the reaction Mo((CH3)3CN)2(N(CH3)2)2(g) + 2 SiH4(g) → MoSi2(s) + (CH3)3CNH2(g) + CH3C(CH2)CH3(g) + 2 CH3NCH2(g) + 9/2 H2(g) + 1/2 N2(g) was studied in ωB97M(2) with measured sublimation enthalpies and rev-vdW-DF2's formation energy of the solid (remark: the same calculation in ωB97M-V missed its lab check), where its ΔH<sub>rxn</sub>(298 K) equals -0.36 eV.

Within ωB97M-V with measured sublimation enthalpies, the reaction Ru(tmm)(CO)3(g) + HCHO(g) → Ru(s) + CH3CCH(g) + 1/2 C2H2(g) + 4 CO(g) + 3/2 H2(g) (tmm: trimethylenemethane) (remark: this method missed its lab check) is found to have a ΔH<sub>rxn</sub>(298 K) of 3.30 eV.

the reaction 2 NiCp(NO)(g) + 3 AlI3(g) + 21/2 H2(g) → Ni2Al3(s) + 2 CpH(g) + 2 NH3(g) + 2 H2O(g) + 9 HI(g) was studied in CCSD(T) with measured sublimation enthalpies and rev-vdW-DF2's formation energy of the solid, where its ΔH<sub>rxn</sub>(298 K) equals -0.85 eV.

the reaction Cu(hfac)(cod)(g) + 1/2 [AlCl3]2(g) + 10 H2(g) → CuAl(s) + cod(g) + CH3CCH(g) + C2H4(g) + 3 HCl(g) + 2 H2O(g) + 6 HF(g) (cod: 1,5-cyclooctadiene, hfac: hexafluoroacetylacetonate) was studied in ωB97M(2) with measured sublimation enthalpies and rev-vdW-DF2's formation energy of the solid (remark: the same calculation in ωB97M-V missed its lab check), where its ΔH<sub>rxn</sub>(298 K) equals 1.00 eV.

the reaction Mo(PF3)6(g) + 2/3 O3(g) → Mo(s) + 2 POF3(g) + 4 PF3(g) was studied in ωB97M-V with measured sublimation enthalpies (remark: this method missed its lab check), where its ΔH<sub>rxn</sub>(298 K) equals -4.81 eV.

the reaction Ir(C2H4)2(acac)(g) + 13/2 H2(g) → Ir(s) + 2 CO(g) + 7 CH4(g) (acac: acetylacetonate) was studied in ωB97M(2) with measured sublimation enthalpies (remark: the same calculation in ωB97M-V missed its lab check), where its ΔH<sub>rxn</sub>(298 K) equals -4.87 eV.

the reaction 9 MoO2Br2(g) + 13 SiCl4(g) + 26 H2(g) → Mo3Si(s) + 6 MoOBr3(g) + 12 SiO(g) + 52 HCl(g) was studied in ωB97M(2) with measured sublimation enthalpies and rev-vdW-DF2's formation energy of the solid (remark: the same calculation in ωB97M-V missed its lab check), where its ΔH<sub>rxn</sub>(298 K) equals 53.54 eV.

Within ωB97M-V with measured sublimation enthalpies and rev-vdW-DF2's formation energy of the solid, the reaction Ni(CH2CHCH2)Cp(g) + 3/2 Si2H6(g) → NiSi2(s) + CpH(g) + SiH3CH2CHCH2(g) + 5/2 H2(g) (remark: this method missed its lab check) is found to have a ΔH<sub>rxn</sub>(298 K) of -3.05 eV.

the reaction 1/2 [Al(N(CH3)2)3]2(g) + 1/2 [Cu(Me-amd)]2(g) → Cu(s) + Al(N(CH3)2)2(Me-amd)(g) + CH3NCH2(g) + 1/2 H2(g) (Me-amd: N,N'-dimethylacetamidinate) was studied in ωB97M-V with measured sublimation enthalpies (remark: this method missed its lab check), where its ΔH<sub>rxn</sub>(298 K) equals 0.53 eV.

the reaction Rh(hfac)(CO)2(g) + 1/2 N2H4(g) → Rh(s) + 2 CF3CHO(g) + HCN(g) + 2 CO(g) (hfac: hexafluoroacetylacetonate) was studied in ωB97M(2) with measured sublimation enthalpies (remark: the same calculation in ωB97M-V missed its lab check), where its ΔH<sub>rxn</sub>(298 K) equals 2.13 eV.

Within CCSD(T) with measured sublimation enthalpies, the reaction WOCl4(g) + CH3OH(g) → W(s) + CO(g) + 1/2 O2(g) + 4 HCl(g) is found to have a ΔH<sub>rxn</sub>(298 K) of 4.04 eV.

Within ωB97M(2) with measured sublimation enthalpies and rev-vdW-DF2's formation energy of the solid, the conversion of 5 gaseous Mo(CO)6 and one gaseous Si3H8 into solid Mo5Si3, 30 gaseous CO and 4 gaseous H2 (remark: the same calculation in ωB97M-V missed its lab check) is found to have a ΔH<sub>rxn</sub>(298 K) of 11.26 eV.

the reaction 2 Al(CH3CH(CH2)CH3)3(g) + NiCp(NO)(g) → NiAl(s) + AlCp(g) + 6 CH3C(CH2)CH3(g) + 3 H2(g) + NO(g) was studied in CCSD(T) with measured sublimation enthalpies and rev-vdW-DF2's formation energy of the solid, where its ΔH<sub>rxn</sub>(298 K) equals 4.02 eV.

Within ωB97M(2) with measured sublimation enthalpies and rev-vdW-DF2's formation energy of the solid, the reaction Ti(C6H6)2(g) + 2 SiH3N(CH3)2(g) → TiSi2(s) + C6H6(g) + 2 CH3NCH2(g) + 3 C2H2(g) + 4 H2(g) (remark: the same calculation in ωB97M-V missed its lab check) is found to have a ΔH<sub>rxn</sub>(298 K) of 7.18 eV.

Within ωB97M-V with measured sublimation enthalpies and rev-vdW-DF2's formation energy of the solid, the reaction W((CH3)3CN)2(N(CH3)2)2(g) + 3 SiH2Cl2(g) → WSi2(s) + 2 CH3C(CH2)CH3(g) + 2 CH3NCH2(g) + SiCl2(g) + 4 HCl(g) + 2 NH3(g) (remark: this method missed its lab check) is found to have a ΔH<sub>rxn</sub>(298 K) of 5.05 eV.

the reaction Ru(acac)2(CO)2(g) + 3 [AlH(CH3)2]2(g) → RuAl6(s) + 2 CH3CCC(CH3)O(g) + 2 CO(g) + H2(g) + 10 CH3(g) + 2 CH4(g) + 2 H2O(g) (acac: acetylacetonate) was studied in ωB97M-V with measured sublimation enthalpies and rev-vdW-DF2's formation energy of the solid (remark: this method missed its lab check), where its ΔH<sub>rxn</sub>(298 K) equals 20.81 eV.

the reaction Cu(hfac)(vtms)(g) + 2 Al(CH3CH(CH2)CH3)3(g) → CuAl2(s) + vtms(g) + 3/5 CF2CCHCCF(g) + 11/10 CH3CH(CH3)CH3(g) + 49/10 CH3C(CH2)CH3(g) + 2 CO(g) + 21/5 HF(g) (hfac: hexafluoroacetylacetonate, vtms: vinyltrimethylsilane, SiC5H12) was studied in CCSD(T) with measured sublimation enthalpies and rev-vdW-DF2's formation energy of the solid, where its ΔH<sub>rxn</sub>(298 K) equals 4.40 eV.

the reaction 2 Ru(Me-amd)2(CO)2(g) + 6 SiH3Cl(g) → Ru2Si3(s) + 4 CH3NCCH2(g) + 3 SiCl2(g) + 4 HCN(g) + 4 CO(g) + 15 H2(g) (Me-amd: N,N'-dimethylacetamidinate) was studied in ωB97M(2) with measured sublimation enthalpies and rev-vdW-DF2's formation energy of the solid (remark: the same calculation in ωB97M-V missed its lab check), where its ΔH<sub>rxn</sub>(298 K) equals 15.87 eV.

Within ωB97M(2) with measured sublimation enthalpies and rev-vdW-DF2's formation energy of the solid, the reaction NiCp(NO)(g) + SiH4(g) → NiSi(s) + 4/5 CpH(g) + CO(g) + 3/5 H2(g) + NH3(g) (remark: the same calculation in ωB97M-V missed its lab check) is found to have a ΔH<sub>rxn</sub>(298 K) of -2.79 eV.

Within CCSD(T) with measured sublimation enthalpies and rev-vdW-DF2's formation energy of the solid, the reaction Ti(N(CH3)2)3Cp(g) + [AlCl3]2(g) + 3 H2(g) → TiAl(s) + AlCp(g) + 3/2 HN(CH3)2(g) + 3/2 CH3NCH2(g) + 6 HCl(g) is found to have a ΔH<sub>rxn</sub>(298 K) of 11.53 eV.

the reaction 5 Ni(dmap)2(g) + 3 AlI3(g) → Ni5Al3(s) + 5 Hdmap(g) + 5 CH3N(CH3)CH2C(CH3)O(g) + 9/2 I2(g) (Hdmap: 1-dimethylamino-2-propanol, dmap: 1-dimethylamino-2-propoxide) was studied in ωB97M(2) with measured sublimation enthalpies and rev-vdW-DF2's formation energy of the solid (remark: the same calculation in ωB97M-V missed its lab check), where its ΔH<sub>rxn</sub>(298 K) equals 9.35 eV.

Within ωB97M-V with measured sublimation enthalpies, the reaction NiCp(NO)(g) + 4 N2O(g) → Ni(s) + 5 CO(g) + 5/2 H2(g) + 9/2 N2(g) (remark: this method missed its lab check) is found to have a ΔH<sub>rxn</sub>(298 K) of -12.02 eV.

the reaction [Al(N(CH3)2)3]2(g) + 1/2 [RhCl(CO)2]2(g) → RhAl(s) + Al(N(CH3)2)2Cl(g) + 4 CH3NCH2(g) + 2 CO(g) + 2 H2(g) was studied in ωB97M-V with measured sublimation enthalpies and rev-vdW-DF2's formation energy of the solid (remark: this method missed its lab check), where its ΔH<sub>rxn</sub>(298 K) equals 5.05 eV.

the reaction Ti(N(CH3)2)4(g) + SiH3CH3(g) → TiSi(s) + 4 CH3NCH2(g) + 3 H2(g) + CH4(g) was studied in ωB97M-V with measured sublimation enthalpies and rev-vdW-DF2's formation energy of the solid (remark: this method missed its lab check), where its ΔH<sub>rxn</sub>(298 K) equals 3.45 eV.

Within CCSD(T) with measured sublimation enthalpies and rev-vdW-DF2's formation energy of the solid, the net deposition reaction ScBr<sub>3</sub> (g) + 5⁄6 Si<sub>3</sub>H<sub>8</sub> (g) -> ScSi (s) + 3⁄2 SiBr<sub>2</sub> (g) + 10⁄3 H<sub>2</sub> (g) is found to have a ΔH<sub>rxn</sub>(298 K) of 2.12 eV.

Within CCSD(T) with measured sublimation enthalpies, the reaction Pt(acac)2(g) + 3/4 CH3CH2OH(g) → Pt(s) + 7/4 Hacac(g) + 3/4 CH3CHO(g) + 3/8 C2H4(g) + 1/2 CO(g) (Hacac: acetylacetone (enol), acac: acetylacetonate) is found to have a ΔH<sub>rxn</sub>(298 K) of -0.53 eV.

the reaction Ni(dmap)2(g) + 9/2 AlH3(N(CH3)3)(g) → NiAl3(s) + 3/2 AlH2(dmap)(g) + 1/2 Hdmap(g) + 9/2 N(CH3)3(g) + 5 H2(g) (Hdmap: 1-dimethylamino-2-propanol, dmap: 1-dimethylamino-2-propoxide) was studied in ωB97M(2) with measured sublimation enthalpies and rev-vdW-DF2's formation energy of the solid (remark: the same calculation in ωB97M-V missed its lab check), where its ΔH<sub>rxn</sub>(298 K) equals -2.30 eV.

the reaction 1/2 Co2(CO)8(g) + 4 N2O(g) → Co(s) + 4 CO2(g) + 4 N2(g) was studied in ωB97M(2) with measured sublimation enthalpies (remark: the same calculation in ωB97M-V missed its lab check), where its ΔH<sub>rxn</sub>(298 K) equals -10.95 eV.

the reaction Co(CO)3(NO)(g) + Si2Cl6(g) + 4 H2(g) → CoSi2(s) + 3 CO(g) + 1/2 N2(g) + 6 HCl(g) + H2O(g) was studied in ωB97M-V with measured sublimation enthalpies and rev-vdW-DF2's formation energy of the solid (remark: this method missed its lab check), where its ΔH<sub>rxn</sub>(298 K) equals 0.04 eV.

the reaction 2 RuCl4(g) + 11 AlH(CH3)2(g) → Ru2Al3(s) + 8 AlH(CH3)Cl(g) + 3/2 H2(g) + 14 CH3(g) was studied in CCSD(T) with measured sublimation enthalpies and rev-vdW-DF2's formation energy of the solid, where its ΔH<sub>rxn</sub>(298 K) equals 3.74 eV.